Calculated properties

At the r2SCAN ΔSCF on r2SCAN+rVV10 geometries level, an Al atom (in C4H10AlO; bonded to O and C, and to 3 Cu of the surface) of the adsorbed product of the step AlMe2(OiPr) → AlMe(OiPr)* + Me* on bare Cu(111) surface (coverage 1.14 per nm²) (remark: its lab check passed, but had no case like this; its calibration, in a metal, may not carry over; the product may have lower forms) shows a BE(Al 2p3/2) relative to the Fermi edge with single-line experimental calibration of 72.84 eV.
According to RPBE ΔSCF on r2SCAN+rVV10 geometries, a surface Al atom (bonded to 8 Al, and to 2 O of the adsorbate; 0.2 Å above the adsorbate-free surface's top heavy atom) beside reacted dicobalt hexacarbonyl tert-butylacetylene (rearranged) on bare Al(111) surface (coverage 0.91 per nm²) (remark: its lab check passed, but had no case like this; other products may be lower) has a BE(Al 2p3/2) relative to the Fermi edge with single-line experimental calibration of 73.63 eV and an Al 2p3/2 core-level shift with respect to the substrate line of 0.99 eV.
According to r2SCAN ΔSCF on r2SCAN+rVV10 geometries, a surface Al atom (bonded to 3 N, and to Cl of the adsorbate; level with the adsorbate-free surface's top heavy atom) beside reacted SiHCl3 (split into Cl2HSi (on Al and N) and Cl (on Al)) on clean AlN(10-10) (coverage 1.08 per nm²) (remark: its lab check passed, but had no case like this; its calibration, in a metal, may not carry over; other products may be lower) has a binding energy Eb of the aluminum 2p3/2 level with respect to the vacuum level of the surface without adsorbates (calibrated to one measured line) of 78.77 eV.
At the PBEsol ΔSCF on r2SCAN+rVV10 geometries level, an Al atom (bonded to C and 2 Cl, and to 2 O of the surface) of intact adsorbed AlMeCl2 on hydroxylated (-111) face of monoclinic-phase HfO2 bearing 2.3 terminal and 2.3 bridging OH groups per square nanometer (coverage 0.76 per nm²) (remark: its lab check passed, but had no case like this; its calibration, in a metal, may not carry over; a bond of the surface opens) shows a binding energy Eb of the aluminum 2p3/2 level with respect to the vacuum level of the surface without adsorbates (calibrated to one measured line) of 78.81 eV.
At the HSE06 ΔSCF on r2SCAN+rVV10 geometries level, a surface Al atom (bonded to 4 O; 2.4 Å below the adsorbate-free surface's top heavy atom) beside intact adsorbed ZnEt2 on bare a-Al2O3 surface (coverage 0.90 per nm²) (remark: its lab check passed, but had no case like this; one small patch, and a learned potential made the glass; its calibration, in a metal, may not carry over; at best metastable, as a reacted form is lower; a bond of the surface opens) shows a binding energy Eb of the aluminum 2p3/2 level with respect to the vacuum level of the surface without adsorbates (calibrated to one measured line) of 80.14 eV.
At the PBEsol ΔSCF on r2SCAN+rVV10 geometries level, an Al atom (in AlBr; bonded to Br, and to 3 O of the surface) of the adsorbed product of the step O-H* + O-AlBr2* → (O)2AlBr* + HBr (earlier: AlBr3 monomer binds at O-H and loses Br as HBr) on amorphous SiO2 with 4.1 OH per nm² (coverage 0.69 per nm²) (remark: its lab check passed, but had no case like this; one small patch, and a learned potential made the glass; the surface is metastable, as it has a lower form; its calibration, in a metal, may not carry over; the product may have lower forms) shows a binding energy Eb of the aluminum 2p3/2 level with respect to the vacuum level of the surface without adsorbates (calibrated to one measured line) of 80.67 eV.
According to HSE06 ΔSCF on r2SCAN+rVV10 geometries, an Al atom (in C4H10AlO; bonded to O and C, and to 2 N and Ga of the surface) of reacted AlMe2(OiPr) (split into C4H10AlO (on Ga and N) and CH3 (on Ga)) on bare GaN(10-10) (coverage 1.01 per nm²) (remark: its lab check passed, but had no case like this; its calibration, in a metal, may not carry over; other products may be lower) has a binding energy Eb of the aluminum 2p3/2 level with respect to the vacuum level of the surface without adsorbates (calibrated to one measured line) of 78.83 eV.
According to r2SCAN ΔSCF on r2SCAN+rVV10 geometries, a surface Al atom (bonded to 6 Ru and 3 Al, and to 2 C of the adsorbate; 0.2 Å below the adsorbate-free surface's top heavy atom) beside intact adsorbed RuCp2 on clean RuAl(110) (coverage 1.00 per nm²) (remark: its lab check passed, but had no case like this; partly dissociated, with a bond stretched by over 18%; its calibration, in a metal, may not carry over; at best metastable, as a reacted form is lower) has a BE(Al 2p3/2) relative to the Fermi edge with single-line experimental calibration of 72.01 eV.